First-principles data

DFT (PBEsol) predicts that the (001) facet of YS2 (yttrium disulfide) [P21/c] (7.7 Å thick layer) has an E_surf of 0.76 J/m².